First-principles data

Task: estimate the r2SCAN result for Cu2 Ge1 Te3 [Imm2] (-2.25% uniaxial strain along [001], other dimensions held).
Answer: lowest optical phonon frequency at Γ (imaginary shown as negative) 47.01 cm^-1

Q: What does PBEsol give for Ni1 Rh2 V1 [P4/mmm]?
A: The electronic density of states near the Fermi level (within about 0.2 eV) is 0.972 states/eV per atom, the ⟨v_F⟩ is 2.657 10⁵ m/s, the G_H is 136.6 GPa, the polycrystalline Young's modulus (Hill) is 350.7 GPa, the elastic modulus C11 is 402.6 GPa and the elastic modulus C12 is 204.4 GPa.